First-principles data

[PBE] bct elemental tin [I4/mmm]: bulk modulus K = 46 GPa [measured: bulk modulus = 56.65 GPa (body-centered tetragonal, high-pressure phase, extrapolated to zero pressure, diamond anvil XRD)]
[PBEsol] SnGeSTe [R3m]: average volume per atom = 25.1 Å3/atom